First-principles data

| crystal | symmetry | system | method | remark | result |
|---|---|---|---|---|---|
| the aqueous cleavage of the Si-Si bond of SiH-Si at a corner of a ten-atom cage cut from silicon and capped with H, as on a (111) face (a cluster model of silicon) by water (helped by NH3) | - | 3 further explicit waters, etchant at 1 mol/L, direct path with no adduct | ωB97M-V/SMD//B3LYP-D4 | this method missed its lab check | gas-phase electronic part of the Gibbs energy barrier at 25 °C 53.5 kJ/mol; continuum solvation part of the Gibbs energy barrier at 25 °C -12.6 kJ/mol; zero-point part of the Gibbs energy barrier at 25 °C -5.7 kJ/mol; thermal enthalpy part of the Gibbs energy barrier at 25 °C -0.1 kJ/mol; entropic (-TΔS) part of the Gibbs energy barrier at 25 °C 53.6 kJ/mol |
| a 4-layer stack of GaSe in AbbA CaaC BccB CbbC stacking | - | sites lettered from the bottom, anions in capitals | HSE06 on r2SCAN+rVV10 geometries | not checked against measurements | theoretical band gap 2.13 eV |
| N replacing O near the interface of an amorphous HfO2 layer on amorphous InGa3Zn2O8 | - | site in the amorphous InGa3Zn2O8 film, 6.4 Å off interface 1, bonds to 2 gallium and 1 indium | HSE | one site in one model; shallow levels aren't counted | stable charge with the Fermi level at the VBM of amorphous InGa3Zn2O8 1 e; stable charge with the Fermi level at the CBM of amorphous InGa3Zn2O8 -1 e |
| protonolysis reaction Al(CH3O)Cl2(g) + CH3OH(g) → Al(CH3O)2Cl(g) + HCl(g) | - | - | PBE0-D3(BJ)//ωB97X-D3(BJ) | - | reaction enthalpy at 298 K 24.2 kJ/mol |
| monoclinic ZrO2 | P2_1/c, no. 14 | substitutional Ta impurity at the Zr site adjacent to a substitutional Cl impurity at the O site (Ta(Zr)–Cl(O)), charge +1, spin 1/2, on the O site with 3 Zr at a mean 2.09 Å, about C1 symmetry, nucleus: O with 1 Ta at 2.09 Å and 3 Zr at 2.17 to 2.26 Å, 2.09 Å from the atom with the most spin | HSE | - | isotropic ¹⁷O hyperfine coupling a -1.81 MHz; axial ¹⁷O hyperfine coupling b (A∥ = a + 2b) -3.61 MHz; quadrupole coupling eQVzz/h of ¹⁷O 1.05 MHz; field-gradient asymmetry η 0.60; net spin on the atom (in its Voronoi cell) 0.031 electrons; net p spin on the atom (in its PAW sphere) 0.007 electrons |
| fragmentation of surface-bound CoH(PF3)4 into surface-bound CoH(PF3)3 and PF3 on silicon-terminated CoSi2(111) with 16.1 predeposited silicon atoms per square nanometer | - | 1.49 nm² of surface per periodic cell | optB88-vdW//rev-vdW-DF2 | the same calculation in rev-vdW-DF2 missed its lab check on clean surfaces' barriers; the barrier may be too high, as the path starts above the reactants' lowest state; the saddle is mainly another motion than the bond's breaking | activation barrier from the adsorbed reactant 0.90 eV; energy of the transition state relative to the gas-phase reactant 0.18 eV; energy of the transition state less that on the clean surface, both relative to the gas -0.62 eV |
| HBr adsorbed on fluorinated anatase TiO2(001), with 4.7 terminal F per nm² | - | coverage 0.78 per nm², intact | r2SCAN+rVV10 | not checked against measurements; the real surface's reconstruction is left out | adsorption energy (negative if bound) -0.46 eV |
| OH-terminated m-HfO2(-111) (terminal OH: 2.3 nm⁻², bridging OH: 2.3 nm⁻²) | - | Co atom (bonded to N and 3 C) of intact adsorbed Co(CO)3(NO), adsorbate coverage of 0.76 per nm² | HSE06 ΔSCF on r2SCAN+rVV10 geometries | its lab check passed, but had no case like this; its calibration, in a metal, may not carry over; a bond of the surface opens; less sure for a transition metal in a compound | core-level Co 2p3/2 binding energy (from the vacuum level of the adsorbate-free surface, calibrated to one measured line) 786.08 eV |